Relaxed structures from a DFT study of these cases:
- an O vacancy with added 2 H near the interface of amorphous Al2O3 on β-Ga2O3(-201)
- an O vacancy near the interface of amorphous Al2O3 on β-Ga2O3(-201)

They can include metastable forms and reference structures, such as a clean host or a free molecule. Learned potentials proposed many of the starting structures, and made any amorphous part.

A periodic cell (Al48Ga60H2O161, charge +2), relaxed in r2SCAN:
271
Lattice="10.5862 0 0 0.3246 10.5813 0 0 0 25.3893" pbc="T T T"
Al 0.457 9.932 0.037
Ga 5.961 8.681 0.133
Ga 3.67 6.661 0.214
Ga 7.823 0.142 0.43
Ga 9.875 2.258 0.355
Ga 1.683 4.241 0.435
O 3.369 4.86 0.829
O 5.435 6.945 0.799
O 0.98 2.681 1.097
O 0.389 5.516 1.084
O 7.59 9.08 1.056
O 4.755 9.954 1.111
O 9.582 0.473 1.194
O 3.876 1.915 1.238
O 6.202 4.015 1.157
O 8.375 6.126 1.172
O 6.644 1.429 1.274
O 2.602 7.69 1.289
O 10.472 8.494 1.325
O 1.841 10.432 1.321
O 8.817 3.378 1.432
Ga 6.452 5.881 2.013
Ga 4.334 3.76 2.074
Ga 2.071 1.604 2.231
Ga 1.026 7.185 2.234
Ga 8.68 8.027 2.196
Ga 3.202 9.279 2.158
Ga 5.064 0.789 2.41
Ga 7.267 2.893 2.475
Ga 9.372 4.944 2.481
Ga 10.828 10.115 2.637
O 4.935 5.303 3.132
O 2.766 3.207 3.179
O 7.115 7.355 3.163
O 3.314 0.394 3.303
O 5.501 2.525 3.334
O 9.881 6.713 3.268
O 7.658 4.626 3.371
O 2.054 6.04 3.433
O 4.273 8.201 3.422
O 1.477 8.833 3.408
O 0.62 1.078 3.497
O 9.244 9.454 3.48
O 6.434 10.27 3.54
O 8.302 1.78 3.641
O 10.503 3.939 3.596
Ga 3.773 6.502 3.917
Ga 1.649 4.361 4.049
Ga 5.98 8.536 3.997
Ga 10.001 2.266 4.147
Ga 7.777 0.11 4.169
Ga 3.183 0.537 5.147
Ga 9.747 6.878 5.127
Ga 5.366 2.659 5.169
Ga 7.55 4.764 5.206
Ga 1.368 8.96 5.236
O 4.874 0.994 5.771
O 7.038 3.097 5.822
O 9.24 5.217 5.771
O 3.65 6.626 5.845
O 0.831 7.292 5.763
O 3.045 9.456 5.763
O 2.029 1.724 5.944
O 1.474 4.505 5.926
O 6.405 5.99 5.907
O 8.606 8.063 5.945
O 5.857 8.725 5.891
O 7.637 0.295 6.035
O 9.848 2.399 6.009
O 4.228 3.842 5.964
O 10.774 10.171 5.975
Ga 2.624 3.274 6.92
Ga 4.834 5.442 6.877
Ga 1.891 6.242 6.948
Ga 7.054 7.489 6.928
Ga 4.087 8.365 6.917
Ga 0.489 1.133 6.975
Ga 8.115 2.026 7.012
Ga 10.275 4.143 6.993
Ga 9.236 9.583 6.977
Ga 6.235 10.455 6.953
O 9.302 0.756 8.001
O 0.892 2.904 7.999
O 3.105 5.031 7.974
O 0.36 5.642 8.028
O 5.279 7.158 7.957
O 2.537 7.778 7.963
O 7.47 9.222 7.976
O 4.711 9.9 7.965
O 8.724 3.545 8.072
O 1.52 0.073 8.22
O 6.505 1.512 8.178
O 3.624 2.21 8.173
O 5.893 4.448 8.173
O 8.087 6.434 8.23
O 10.266 8.519 8.226
Ga 5.236 2.839 8.61
Ga 3.228 0.499 8.731
Ga 7.588 4.776 8.805
Ga 9.794 6.84 8.784
Ga 1.383 8.959 8.754
Ga 2.977 5.147 9.832
Ga 5.154 7.255 9.813
Ga 7.436 9.194 9.824
Ga 9.164 0.886 9.869
Ga 0.796 3.029 9.856
Ga 6.83 1.456 10.277
O 0.263 1.351 10.415
O 2.515 3.456 10.403
O 4.679 5.576 10.408
O 6.878 7.571 10.415
O 9.086 9.728 10.432
O 5.444 2.755 10.523
O 6.238 10.437 10.488
O 3.142 0.639 10.585
O 1.867 6.365 10.648
O 4.062 8.464 10.636
O 1.286 9.086 10.621
O 10.244 4.238 10.68
O 7.492 4.754 10.707
O 9.675 6.959 10.665
Ga 1.379 0.262 11.593
Ga 3.565 2.358 11.65
Ga 4.708 10.041 11.639
Ga 5.702 4.564 11.683
Ga 0.341 5.807 11.668
Ga 7.905 6.656 11.738
Ga 2.517 7.898 11.651
Ga 10.142 8.706 11.657
Ga 8.761 3.843 11.846
O 1.965 1.807 12.592
O 4.176 3.928 12.615
O 10.739 10.259 12.629
O 4.613 1.118 12.691
H 6.617 2.539 12.694
O 6.339 6.068 12.698
O 8.57 8.169 12.686
O 2.874 9.602 12.658
O 9.716 2.546 12.771
O 9.133 5.467 12.802
O 0.701 7.536 12.785
O 5.734 8.91 12.823
O 7.551 0.447 12.901
O 7.023 3.384 12.939
O 1.323 4.694 12.851
O 3.487 6.831 12.933
Ga 0.843 3.009 13.35
Ga 9.324 0.868 13.399
Ga 3.011 5.13 13.445
Ga 5.168 7.283 13.463
Ga 7.399 9.283 13.47
H 6.999 0.971 13.557
Al 2.765 9.743 14.426
Al 4.59 1.182 14.458
Al 9.175 5.571 14.627
Al 0.558 7.701 14.608
O 6.297 1.613 14.803
O 4.427 10.123 14.928
Al 7.03 3.285 15.016
O 8.717 3.933 15.042
O 1.29 0.283 15.137
O 0.215 6.036 15.121
O 9.105 1.052 15.197
O 0.787 2.928 15.176
O 2.146 8.269 15.178
O 5.712 4.488 15.302
O 2.917 5.056 15.252
O 7.993 6.698 15.325
O 5.322 7.374 15.312
O 7.266 9.483 15.294
O 3.55 2.316 15.363
O 9.949 8.802 15.423
Al 1.886 1.73 15.997
Al 6.41 6.09 15.961
Al 9.756 2.812 16.142
Al 4.065 3.908 16.133
Al 7.176 0.664 16.178
Al 5.506 9.055 16.184
Al 10.453 10.411 16.223
Al 8.429 8.249 16.424
Al 1.396 5.216 16.453
O 7.637 2.503 16.699
O 5.573 0.164 17.024
Al 2.3 8.368 16.996
O 0.055 1.45 17.142
O 10.532 4.206 17.168
O 3.919 9.076 17.275
O 8.668 10.374 17.291
O 2.661 4.214 17.429
O 6.91 5.295 17.441
O 1.489 6.825 17.354
O 6.727 8.106 17.354
O 1.005 9.538 17.457
O 2.573 1.079 17.558
O 5.071 3.513 17.71
O 9.296 7.197 17.707
Al 4.05 0.163 17.931
Al 6.918 3.444 18.098
Al 1.036 0.504 18.32
Al 8.238 5.921 18.397
Al 0.321 7.407 18.725
Al 3.787 4.124 18.757
Al 7.781 0.464 18.937
Al 10.247 4.077 18.903
O 8.486 4.189 18.911
O 6.672 1.891 19.113
Al 6.611 8.225 19.146
O 10.672 5.728 19.558
O 2.085 7.9 19.621
O 4.385 0.44 19.663
O 4.159 5.568 19.674
O 7.493 6.77 19.747
O 4.908 8.329 19.723
O 0.483 2.84 19.841
O 7.535 9.575 19.764
O 9.153 0.659 19.939
O 10.29 8.57 19.941
O 1.169 0.163 19.971
O 3.482 2.921 20.007
Al 3.587 7.175 20.144
Al 5.235 2.061 20.26
Al 1.941 3.045 20.836
Al 4.417 9.711 20.807
Al 10.537 1.25 20.948
O 5.827 3.713 20.93
Al 1.231 9.093 20.864
Al 9.068 9.559 20.932
Al 5.027 5.289 21.339
Al 0.317 5.798 21.317
Al 7.983 6.474 21.432
O 1.658 4.64 21.668
O 9.235 5.211 21.844
O 4.077 6.845 21.821
O 2.915 9.41 21.77
O 5.427 1.462 21.954
O 1.562 1.805 21.97
O 0.903 7.302 22.003
O 8.649 8.005 21.961
O 10.61 10.21 21.953
O 6.397 6.226 22.091
O 5.543 9.305 22.095
O 9.498 2.191 22.252
O 8.148 10.527 22.339
O 4.284 4.373 22.739
Al 6.161 0.054 22.759
Al 5.611 3.117 22.751
Al 5.474 7.631 22.844
Al 8.891 3.715 22.912
Al 9.256 0.635 23.243
Al 2.651 4.748 23.168
O 7.188 3.691 23.484
Al 3.093 9.399 23.566
Al 1.732 1.71 23.697
Al 0.973 7.356 23.74
Al 8.618 8.274 23.711
O 6.908 7.949 24.011
O 3.048 0.519 24.107
O 2.059 3.399 24.155
O 2.188 6.116 24.22
O 4.258 8.149 24.201
O 9.862 7.026 24.256
O 1.517 8.939 24.272
O 0.231 1.019 24.377
O 5.265 2.405 24.398
O 9.747 4.127 24.427
O 9.404 9.718 24.428
O 6.194 10.489 24.513
O 8.252 1.667 24.688
Al 4.481 0.966 25.145
Al 6.809 2.874 25.141
Al 9.573 5.644 25.308

A periodic cell (Al48Ga60H2O161, charge +2), relaxed in r2SCAN:
271
Lattice="10.5862 0 0 0.3246 10.5813 0 0 0 25.3893" pbc="T T T"
Al 0.458 9.926 0.033
Ga 5.968 8.674 0.128
Ga 3.676 6.653 0.219
Ga 9.878 2.249 0.35
Ga 7.826 0.137 0.424
Ga 1.687 4.231 0.441
O 3.373 4.853 0.829
O 5.442 6.939 0.796
O 7.597 9.072 1.048
O 0.981 2.671 1.096
O 0.393 5.508 1.08
O 4.759 9.948 1.106
O 9.587 0.465 1.186
O 3.878 1.909 1.238
O 6.205 4.013 1.155
O 8.384 6.128 1.164
O 6.649 1.427 1.267
O 2.607 7.684 1.29
O 10.482 8.486 1.315
O 1.843 10.425 1.32
O 8.817 3.378 1.417
Ga 6.458 5.876 2.014
Ga 4.339 3.756 2.08
Ga 2.075 1.598 2.23
Ga 1.033 7.179 2.24
Ga 8.688 8.018 2.185
Ga 3.209 9.273 2.158
Ga 5.066 0.788 2.41
Ga 7.271 2.892 2.472
Ga 9.384 4.939 2.473
Ga 10.838 10.109 2.631
O 4.939 5.301 3.134
O 2.766 3.201 3.179
O 7.121 7.352 3.162
O 3.313 0.385 3.298
O 5.504 2.524 3.328
O 9.89 6.707 3.263
O 7.665 4.632 3.354
O 2.059 6.032 3.439
O 4.275 8.195 3.425
O 1.48 8.827 3.413
O 0.628 1.069 3.504
O 9.258 9.442 3.467
O 6.444 10.263 3.522
O 8.315 1.773 3.62
O 10.51 3.932 3.594
Ga 3.777 6.495 3.93
Ga 5.982 8.534 3.993
Ga 7.79 0.1 4.146
Ga 10.007 2.26 4.15
Ga 1.654 4.353 4.062
Ga 3.175 0.535 5.143
Ga 9.747 6.881 5.122
Ga 5.368 2.66 5.17
Ga 7.551 4.774 5.189
Ga 1.367 8.96 5.242
O 4.87 0.985 5.736
O 7.052 3.102 5.78
O 9.242 5.218 5.762
O 0.828 7.293 5.769
O 3.042 9.458 5.775
O 4.214 3.845 5.942
O 1.474 4.494 5.94
O 6.403 5.976 5.925
O 3.649 6.619 5.855
O 8.607 8.065 5.939
O 5.851 8.724 5.887
O 7.675 0.273 5.998
O 2.041 1.719 5.977
O 9.857 2.397 6.011
O 10.788 10.172 6.008
Ga 2.655 3.265 6.947
Ga 4.832 5.413 6.894
Ga 1.891 6.239 6.95
Ga 7.044 7.504 6.914
Ga 4.091 8.361 6.918
Ga 6.244 10.489 6.946
Ga 0.487 1.142 6.996
Ga 8.103 2.024 6.995
Ga 10.28 4.142 6.987
Ga 9.224 9.595 6.974
O 9.29 0.788 8.034
O 6.536 1.459 8.029
O 0.901 2.905 8.017
O 3.096 5.029 7.98
O 0.35 5.646 8.033
O 5.27 7.141 7.959
O 2.528 7.783 7.966
O 7.458 9.234 7.965
O 4.72 9.895 7.978
O 8.724 3.555 8.062
O 3.675 2.214 8.209
O 5.865 4.38 8.186
O 8.073 6.461 8.207
O 10.247 8.54 8.241
O 1.511 0.099 8.266
Ga 3.237 0.506 8.727
Ga 5.356 2.704 8.67
Ga 7.561 4.795 8.727
Ga 1.372 8.97 8.741
Ga 9.778 6.852 8.763
Ga 2.983 5.14 9.835
Ga 5.15 7.26 9.811
Ga 7.38 9.307 9.802
Ga 9.066 0.977 9.884
Ga 0.799 3.017 9.863
O 2.504 3.461 10.431
O 4.672 5.587 10.43
O 6.853 7.665 10.405
O 9.033 9.802 10.449
O 0.187 1.396 10.499
O 3.121 0.646 10.595
O 5.416 2.758 10.58
O 7.483 4.882 10.619
O 4.041 8.468 10.63
O 1.264 9.088 10.618
O 6.235 10.532 10.585
O 10.239 4.204 10.723
O 1.856 6.348 10.663
O 9.668 6.972 10.653
Ga 6.835 1.531 11.018
Ga 1.373 0.263 11.562
Ga 2.501 7.891 11.644
Ga 10.12 8.713 11.611
Ga 4.672 10.032 11.645
Ga 3.58 2.368 11.651
Ga 8.679 3.889 11.73
Ga 5.72 4.525 11.659
Ga 0.323 5.808 11.687
Ga 7.881 6.689 11.676
O 1.962 1.798 12.6
O 10.734 10.26 12.613
O 4.625 1.118 12.709
O 7.058 3.354 12.694
O 4.186 3.927 12.651
O 6.351 6.066 12.681
O 8.556 8.196 12.659
O 2.861 9.605 12.656
O 9.137 5.468 12.785
O 0.687 7.534 12.782
O 5.711 8.912 12.826
O 7.515 0.521 12.892
O 1.336 4.701 12.871
O 3.485 6.849 12.94
O 9.671 2.653 13.021
Ga 9.337 0.81 13.424
Ga 0.959 3.023 13.429
Ga 3.032 5.15 13.447
Ga 7.373 9.287 13.448
Ga 5.178 7.269 13.452
H 6.987 1.065 13.569
H 9.223 3.145 13.862
Al 2.774 9.734 14.426
Al 4.609 1.19 14.48
Al 6.861 3.417 14.496
Al 9.154 5.567 14.608
Al 0.572 7.662 14.607
O 6.329 1.714 14.83
O 8.626 3.843 14.923
O 4.434 10.132 14.93
O 1.283 0.268 15.134
O 0.199 5.991 15.118
O 9.091 0.981 15.202
O 0.747 2.919 15.235
O 5.686 4.538 15.209
O 2.161 8.249 15.174
O 2.899 5.042 15.254
O 8.003 6.694 15.314
O 5.338 7.385 15.3
O 7.27 9.522 15.259
O 3.53 2.31 15.355
O 9.976 8.772 15.407
Al 1.866 1.711 16.033
Al 6.427 6.105 15.952
Al 4.057 3.899 16.118
Al 7.269 0.699 16.168
Al 5.534 9.067 16.164
Al 10.5 10.352 16.219
Al 9.67 2.734 16.291
Al 1.374 5.172 16.46
Al 8.459 8.306 16.468
O 7.919 2.353 16.937
O 5.615 0.183 17.006
Al 2.341 8.323 16.993
O 0.093 1.385 17.148
O 10.468 4.184 17.191
O 1.502 6.788 17.343
O 6.737 8.098 17.337
O 3.954 9.065 17.261
O 8.7 10.243 17.264
O 2.647 4.167 17.425
O 6.961 5.251 17.386
O 1.041 9.485 17.458
O 2.595 1.044 17.56
O 5.095 3.523 17.657
O 9.311 7.193 17.708
Al 4.089 0.153 17.927
Al 6.971 3.411 18.093
Al 1.071 0.445 18.328
Al 8.236 5.924 18.388
Al 3.806 4.104 18.736
Al 0.338 7.404 18.721
Al 7.79 0.48 18.9
Al 10.227 4.086 18.945
O 8.47 4.22 18.978
O 6.643 1.885 19.13
Al 6.613 8.234 19.136
O 10.694 5.731 19.563
O 2.097 7.888 19.608
O 4.39 0.425 19.663
O 4.17 5.552 19.655
O 7.483 6.776 19.73
O 4.911 8.322 19.712
O 7.542 9.587 19.736
O 0.485 2.842 19.846
O 9.164 0.663 19.907
O 10.3 8.568 19.934
O 1.182 0.148 19.982
O 3.49 2.91 19.992
Al 3.597 7.16 20.131
Al 5.23 2.049 20.276
Al 1.95 3.046 20.832
Al 4.416 9.698 20.806
Al 10.541 1.249 20.939
O 5.823 3.701 20.941
Al 1.233 9.078 20.876
Al 9.068 9.564 20.913
Al 5.032 5.278 21.338
Al 0.327 5.802 21.322
Al 7.986 6.471 21.416
O 1.667 4.64 21.668
O 9.243 5.213 21.838
O 4.084 6.835 21.807
O 2.919 9.398 21.773
O 8.649 8.005 21.944
O 10.606 10.211 21.941
O 5.414 1.453 21.966
O 1.571 1.804 21.966
O 0.912 7.312 22.001
O 6.403 6.218 22.081
O 5.551 9.293 22.085
O 9.5 2.188 22.242
O 8.148 10.53 22.322
O 4.287 4.371 22.744
Al 6.163 0.046 22.755
Al 5.612 3.111 22.759
Al 5.481 7.621 22.839
Al 8.894 3.713 22.906
Al 9.255 0.632 23.235
Al 2.654 4.741 23.174
O 7.192 3.686 23.484
Al 3.101 9.393 23.569
Al 1.738 1.704 23.693
Al 0.981 7.355 23.741
Al 8.624 8.267 23.698
O 6.915 7.941 24.003
O 3.054 0.514 24.105
O 2.062 3.392 24.157
O 2.194 6.114 24.217
O 9.869 7.02 24.244
O 4.264 8.14 24.194
O 1.523 8.937 24.269
O 0.234 1.013 24.369
O 5.271 2.401 24.404
O 9.755 4.126 24.417
O 9.406 9.712 24.415
O 6.198 10.481 24.508
O 8.257 1.659 24.68
Al 4.487 0.959 25.147
Al 6.816 2.87 25.144
Al 9.579 5.64 25.301

A periodic cell (Al48Ga60H2O161, charge +2), relaxed in r2SCAN:
271
Lattice="10.5862 0 0 0.3246 10.5813 0 0 0 25.3893" pbc="T T T"
Al 0.465 9.931 0.03
Ga 5.977 8.675 0.129
Ga 3.684 6.656 0.215
Ga 9.884 2.257 0.344
Ga 7.835 0.138 0.424
Ga 1.692 4.236 0.433
O 3.379 4.856 0.829
O 5.449 6.943 0.802
O 0.987 2.676 1.095
O 0.399 5.516 1.077
O 7.604 9.077 1.055
O 4.769 9.946 1.112
O 9.596 0.469 1.187
O 3.884 1.907 1.238
O 6.209 4.012 1.154
O 8.389 6.132 1.164
O 6.653 1.424 1.268
O 2.618 7.687 1.293
O 10.492 8.493 1.318
O 1.855 10.428 1.321
O 8.827 3.377 1.426
Ga 6.464 5.878 2.017
Ga 4.344 3.756 2.078
Ga 2.085 1.599 2.224
Ga 1.042 7.182 2.235
Ga 8.696 8.023 2.187
Ga 3.22 9.274 2.16
Ga 5.08 0.785 2.409
Ga 7.272 2.892 2.468
Ga 9.386 4.949 2.469
Ga 10.849 10.11 2.628
O 4.947 5.301 3.136
O 2.774 3.201 3.175
O 7.131 7.353 3.174
O 3.328 0.383 3.303
O 5.508 2.521 3.331
O 9.896 6.72 3.261
O 7.666 4.636 3.351
O 2.069 6.04 3.439
O 4.283 8.2 3.442
O 1.495 8.834 3.416
O 0.636 1.073 3.502
O 9.272 9.442 3.478
O 6.453 10.262 3.535
O 8.312 1.769 3.616
O 10.518 3.945 3.582
Ga 3.788 6.496 3.935
Ga 1.665 4.359 4.05
Ga 5.994 8.534 4.006
Ga 10.005 2.272 4.108
Ga 7.801 0.096 4.159
Ga 3.211 0.519 5.145
Ga 9.744 6.91 5.119
Ga 5.38 2.654 5.175
Ga 7.552 4.782 5.185
Ga 1.382 8.959 5.243
O 9.247 5.238 5.736
O 4.895 0.979 5.757
O 7.063 3.104 5.772
O 0.835 7.295 5.765
O 3.046 9.463 5.809
O 4.223 3.843 5.935
O 1.492 4.492 5.926
O 3.663 6.617 5.862
O 5.862 8.725 5.906
O 7.692 0.275 6.012
O 2.074 1.699 5.982
O 9.87 2.408 5.974
O 6.411 5.971 5.952
O 8.614 8.08 5.97
O 10.803 10.165 6.026
Ga 0.484 1.16 6.923
Ga 2.687 3.257 6.944
Ga 10.288 4.163 6.94
Ga 4.844 5.393 6.916
Ga 1.902 6.235 6.935
Ga 7.053 7.507 6.945
Ga 4.111 8.347 6.923
Ga 8.114 2.034 6.984
Ga 9.23 9.609 7.02
Ga 6.268 10.488 6.976
O 9.316 0.827 8.038
O 0.926 2.907 7.962
O 8.739 3.582 8.014
O 3.104 5.034 7.978
O 0.357 5.646 8.016
O 5.283 7.132 7.974
O 2.538 7.781 7.966
O 7.458 9.246 8.012
O 4.725 9.884 8
O 6.583 1.446 8.062
O 3.708 2.196 8.221
O 5.86 4.331 8.204
O 8.074 6.454 8.22
O 1.485 0.128 8.347
O 10.265 8.538 8.252
Ga 7.552 4.787 8.722
Ga 3.275 0.5 8.763
Ga 5.395 2.649 8.76
Ga 9.781 6.846 8.77
Ga 1.387 8.929 8.775
H 0.804 0.805 9.43
Ga 0.849 3.137 9.778
Ga 3.003 5.2 9.835
Ga 5.198 7.268 9.83
Ga 8.987 1.14 9.887
Ga 7.374 9.381 9.873
O 0.398 1.316 10.244
O 2.528 3.502 10.385
O 4.699 5.596 10.425
O 6.886 7.687 10.437
O 9.039 9.94 10.412
O 3.126 0.634 10.637
O 5.332 2.734 10.642
O 10.256 4.208 10.642
O 7.509 4.766 10.62
O 9.676 7.015 10.639
O 3.998 8.42 10.618
O 1.268 9.111 10.641
O 1.818 6.339 10.666
O 6.184 10.573 10.659
Ga 8.669 3.344 11.255
Ga 3.5 2.429 11.647
Ga 10.084 8.784 11.619
Ga 4.626 9.928 11.623
Ga 1.404 0.235 11.687
Ga 5.724 4.515 11.653
Ga 0.239 5.788 11.709
Ga 7.938 6.633 11.71
Ga 2.446 7.848 11.68
Ga 6.29 1.487 11.813
O 1.924 1.839 12.584
O 4.148 3.946 12.65
O 8.543 8.231 12.633
O 10.708 10.348 12.593
O 6.894 3.194 12.669
O 6.366 6.027 12.681
O 2.889 9.598 12.693
O 7.521 0.469 12.818
O 4.648 1.163 12.761
O 9.179 5.559 12.771
O 0.71 7.588 12.787
O 5.691 8.898 12.837
O 9.62 2.658 12.875
O 1.309 4.692 12.851
O 3.488 6.832 12.944
Ga 9.216 0.895 13.373
Ga 0.815 3.032 13.387
Ga 7.37 9.356 13.426
Ga 2.987 5.144 13.458
Ga 5.194 7.24 13.453
H 8.975 3.431 13.964
Al 6.754 3.387 14.463
Al 9.145 5.647 14.54
Al 2.8 9.703 14.472
Al 4.63 1.19 14.575
Al 0.584 7.665 14.609
O 8.552 3.882 14.8
O 4.449 10.128 14.949
O 6.267 1.761 14.969
O 1.298 0.24 15.137
O 0.188 5.996 15.119
O 9.099 0.991 15.193
O 0.697 2.883 15.206
O 5.649 4.56 15.198
O 2.178 8.22 15.193
O 2.862 5.037 15.264
O 7.989 6.709 15.313
O 5.328 7.381 15.3
O 7.27 9.511 15.259
O 3.499 2.315 15.362
O 9.982 8.765 15.4
Al 1.853 1.702 16.021
Al 6.419 6.107 15.951
Al 7.284 0.705 16.133
Al 4.035 3.904 16.124
Al 5.553 9.056 16.171
Al 10.512 10.342 16.186
Al 9.702 2.673 16.302
Al 1.357 5.171 16.463
Al 8.453 8.313 16.45
O 7.969 2.376 16.939
O 5.624 0.153 17.03
Al 2.348 8.299 17.014
O 0.119 1.36 17.144
O 10.461 4.162 17.179
O 6.736 8.077 17.338
O 3.957 9.046 17.268
O 8.703 10.246 17.251
O 2.637 4.167 17.437
O 6.977 5.237 17.364
O 1.494 6.774 17.354
O 1.039 9.46 17.455
O 2.604 1.025 17.55
O 5.093 3.535 17.653
O 9.307 7.198 17.703
Al 4.095 0.136 17.933
Al 6.984 3.413 18.079
Al 1.089 0.413 18.318
Al 8.233 5.929 18.378
Al 3.807 4.106 18.737
Al 0.326 7.409 18.711
Al 7.788 0.476 18.88
Al 10.22 4.087 18.938
O 8.467 4.232 18.986
O 6.645 1.888 19.113
Al 6.613 8.234 19.132
O 10.692 5.732 19.557
O 2.103 7.894 19.603
O 4.39 0.425 19.669
O 4.173 5.554 19.658
O 7.479 6.774 19.726
O 4.915 8.323 19.719
O 7.542 9.587 19.731
O 0.478 2.845 19.846
O 9.154 0.661 19.905
O 10.3 8.568 19.933
O 1.179 0.146 19.978
O 3.493 2.912 19.992
Al 3.6 7.161 20.133
Al 5.237 2.049 20.268
Al 1.949 3.046 20.825
Al 4.418 9.699 20.81
Al 10.537 1.25 20.927
O 5.827 3.7 20.941
Al 1.234 9.078 20.872
Al 9.066 9.568 20.904
Al 5.036 5.278 21.336
Al 0.329 5.802 21.314
Al 7.988 6.469 21.409
O 1.67 4.641 21.663
O 9.247 5.215 21.839
O 4.086 6.835 21.811
O 2.919 9.398 21.774
O 8.65 8.005 21.938
O 10.607 10.213 21.938
O 5.422 1.453 21.962
O 1.573 1.804 21.96
O 0.916 7.311 21.997
O 6.407 6.218 22.081
O 5.549 9.295 22.093
O 9.501 2.189 22.241
O 8.15 10.525 22.327
O 4.292 4.373 22.745
Al 6.166 0.047 22.756
Al 5.615 3.112 22.753
Al 5.485 7.62 22.838
Al 8.897 3.715 22.903
Al 9.261 0.632 23.23
Al 2.657 4.743 23.167
O 7.195 3.687 23.482
Al 3.106 9.392 23.567
Al 1.742 1.704 23.686
Al 0.985 7.355 23.736
Al 8.628 8.273 23.689
O 6.92 7.942 24.005
O 3.058 0.514 24.104
O 2.066 3.393 24.152
O 2.195 6.112 24.217
O 9.872 7.025 24.241
O 4.268 8.137 24.198
O 1.528 8.937 24.27
O 0.24 1.015 24.368
O 5.273 2.401 24.401
O 9.755 4.126 24.42
O 9.411 9.714 24.418
O 6.202 10.482 24.51
O 8.261 1.663 24.683
Al 4.491 0.96 25.144
Al 6.818 2.871 25.137
Al 9.584 5.645 25.298
